## divanadium nitride (space group P$\bar{3}$1m, trigonal), Sb impurity, Δμ$_i$ ≤ 0 and vacancy E$_f$ ≥ 0 as the only bounds on the rich limits, no limits from other compounds
RPBE on r2SCAN geometries results
remark: not checked against measurements
equilibrium activation energy of diffusion as an interstitial, from its most stable site (V-rich): 4.65 eV
equilibrium activation energy of diffusion as an interstitial, from its most stable site (N-rich): 5.92 eV

## TiSi (space group Pnma), dissolved Nb, rich limits set by the pure elements or spontaneous vacancies, ignoring other compounds
r2SCAN results
remark: not checked against measurements; this route is in doubt
equilibrium activation energy of diffusion as an interstitial, from its most stable site (Ti-rich): 6.65 eV
equilibrium activation energy of diffusion as an interstitial, from its most stable site (Si-rich): 8.26 eV

## tungsten mononitride (space group Pm$\bar{3}$m, cubic), Y impurity, Δμ$_i$ ≤ 0 and vacancy E$_f$ ≥ 0 as the only bounds on the rich limits, no limits from other compounds
optB86b-vdW on r2SCAN geometries results
remark: not checked against measurements
equilibrium activation energy of diffusion as an interstitial, from its most stable site (W-rich): 6.37 eV
equilibrium activation energy of diffusion as an interstitial, from its most stable site (N-rich): 6.46 eV

## hafnium carbide (space group Fm$\bar{3}$m, cubic), Pd impurity, Δμ$_i$ ≤ 0 and vacancy E$_f$ ≥ 0 as the only bounds on the rich limits, no limits from other compounds
r2SCAN results
remark: not checked against measurements
equilibrium activation energy of diffusion as an interstitial, from its most stable site (Hf-rich): 6.44 eV
equilibrium activation energy of diffusion as an interstitial, from its most stable site (C-rich): 5.75 eV

## dinickel silicide (space group Pnma, orthorhombic), V impurity, Δμ$_i$ ≤ 0 and vacancy E$_f$ ≥ 0 as the only bounds on the rich limits, no limits from other compounds
r2SCAN results
remark: not checked against measurements
equilibrium activation energy of diffusion as an interstitial, from its most stable site (Ni-rich): 4.74 eV
equilibrium activation energy of diffusion as an interstitial, from its most stable site (Si-rich): 4.91 eV

## hafnium diboride (space group P6/mmm, hexagonal), Re impurity, Δμ$_i$ ≤ 0 and vacancy E$_f$ ≥ 0 as the only bounds on the rich limits, no limits from other compounds
r2SCAN results
remark: not checked against measurements; may not be converged with the cell's size; this route is in doubt
equilibrium activation energy of diffusion as an interstitial, from its most stable site (Hf-rich): 10.80 eV
equilibrium activation energy of diffusion as an interstitial, from its most stable site (B-rich): 14.01 eV

## tantalum nitride (space group P$\bar{6}$2m, hexagonal), W impurity, Δμ$_i$ ≤ 0 and vacancy E$_f$ ≥ 0 as the only bounds on the rich limits, no limits from other compounds
r2SCAN results
remark: not checked against measurements; may not be converged with the cell's size; this route is in doubt
equilibrium activation energy of diffusion as an interstitial, from its most stable site (Ta-rich): 10.69 eV
equilibrium activation energy of diffusion as an interstitial, from its most stable site (N-rich): 13.39 eV

## zirconium diboride (space group P6/mmm, hexagonal), Fe impurity, Δμ$_i$ ≤ 0 and vacancy E$_f$ ≥ 0 as the only bounds on the rich limits, no limits from other compounds
PBEsol on r2SCAN geometries results
remark: not checked against measurements; may not be converged with the cell's size; this route is in doubt
equilibrium activation energy of diffusion as an interstitial, from its most stable site (Zr-rich): 5.80 eV
equilibrium activation energy of diffusion as an interstitial, from its most stable site (B-rich): 7.22 eV

## VN (space group P-6m2), dissolved Mg, rich limits set by the pure elements or spontaneous vacancies, ignoring other compounds
PBEsol on r2SCAN geometries results
remark: not checked against measurements; a structure wasn't relaxed in its final electronic state
equilibrium activation energy of diffusion as an interstitial, from its most stable site (V-rich): 8.64 eV
equilibrium activation energy of diffusion as an interstitial, from its most stable site (N-rich): 11.39 eV

## zirconium carbide (space group Fm$\bar{3}$m, cubic), Ag impurity, Δμ$_i$ ≤ 0 and vacancy E$_f$ ≥ 0 as the only bounds on the rich limits, no limits from other compounds
RPBE on r2SCAN geometries results
remark: not checked against measurements
equilibrium activation energy of diffusion as an interstitial, from its most stable site (Zr-rich): 6.17 eV
equilibrium activation energy of diffusion as an interstitial, from its most stable site (C-rich): 5.30 eV

## trimolybdenum silicide (space group Pm$\bar{3}$n, cubic), Co impurity, Δμ$_i$ ≤ 0 and vacancy E$_f$ ≥ 0 as the only bounds on the rich limits, no limits from other compounds
RPBE on r2SCAN geometries results
remark: not checked against measurements
equilibrium activation energy of diffusion as an interstitial, from its most stable site (Mo-rich): 4.81 eV
equilibrium activation energy of diffusion as an interstitial, from its most stable site (Si-rich): 4.37 eV

## tantalum carbide (space group Fm$\bar{3}$m, cubic), Pd impurity, Δμ$_i$ ≤ 0 and vacancy E$_f$ ≥ 0 as the only bounds on the rich limits, no limits from other compounds
RPBE on r2SCAN geometries results
remark: not checked against measurements
equilibrium activation energy of diffusion as an interstitial, from its most stable site (Ta-rich): 7.04 eV
equilibrium activation energy of diffusion as an interstitial, from its most stable site (C-rich): 7.30 eV